Calculated properties

The (10-10) surface of Sc3MnAl3Si2 [P-62m] (11.4 Å film) was studied in r2SCAN (remark: not the ground state), where its work function equals 3.34 eV. Within PBEsol, HfNiZn11 [P-1, #2] is found to have a density of states within about 0.4 eV of the Fermi level of 0.316 states/eV per atom. a (010)-oriented BaAgBiSe3 surface [P21/m, #11] (6.4 Å thick) was studied in HSE06, where its mean distance to the nearest neighbour equals 2.734 Å, its distance between the film's outermost nuclei equals 5.184 Å and its shortest distance between two atoms equals 2.579 Å. Cl_F (2-fold site) in a sheet of PtOF2 (1/16 substitution) was studied in HSE06, where its substitution energy equals 1.42 eV. Within LDA, CsScS2 [R-3m, #166] is found to have a calculated widest gap near the Fermi level of 1.598 eV and a calculated gap between filled and empty levels of 1.598 eV. Within HSE12s, trigonal Na3InCl6 [P-31c, #163] is found to have a calculated band gap of 5.53 eV. a (0001)-oriented Sc2Ni6Si surface [P-3m1, #164] (5.3 Å thick) was studied in r2SCAN, where its surface energy equals 1.74 J/m2. V_Al^0 (site 2 of 3) in Ti3CuAl2 [P2/m, #10] (24-site supercell) was studied in r2SCAN, where its density of states within about 0.4 eV of the Fermi level equals 0.996 states/eV per atom. TiTa3NbC4 [Cm, #8] was studied in r2SCAN, where its mean distance from Nb to its 5 nearest neighbours equals 2.213 Å and its mean distance from Ta to its 5 nearest neighbours equals 2.203 Å. a (100)-oriented CaTl2Br4 surface [C2/m, #12] (12.2 Å thick) was studied in sX-LDA, where its calculated smallest direct gap equals 4.077 eV. Cd4ZnTe5 [I-4] was studied in GAM (remark: doubtful: it includes the strain energy of another functional's geometry), where its formation energy equals -0.35 eV/atom. Within r2SCAN+rVV10, a (110)-oriented CoNiCu3 surface [I4mm, #107] (7.0 Å thick) is found to have a work function of 4.64 eV.